Simulation summary

When an O atom (of a hydroxyl; neighbours In at 2.11 Å (which has 6 O), In at 2.14 Å (6 O); H at 0.980 Å; 0.98 Å from the defect) at interstitial H (charge +1; as a hydroxyl; nearest metals In at 2.6 Å, Zn at 2.6 Å, In at 2.6 Å, Ga at 2.7 Å and Zn at 2.9 Å) in amorphous InGaZnO4 (cooled at 3 K/ps) is calculated with LAK on r²SCAN geometries (remark: such values missed their lab check; a learned potential made the glass; includes a lasting rearrangement of the glass; the sign means little, as η is near 1), the quadrupole coupling C_Q of ¹⁷O is 6.32 MHz and the field-gradient asymmetry η is 0.90.